DFT results

MgO: MgO with 1 B, 1 C and 1 H added, and 1 O removed, in charge state +2, structure 56b2bd; PBEsol; energy from the start: 2.85 eV
Si: the Si(001) surface with 1 Al and 2 O added, structure 619b35; PBEsol; energy from the start: 0.62 eV
Ru: the Ru(0001) surface with 1 F and 2 Ru added, structure 8b55b3; PBEsol; energy from the start: -0.54 eV
SiC: 4H-SiC with 4 C added and 1 Si removed, in charge state −2, structure a9c5e3; PBEsol; energy from the start: -8.40 eV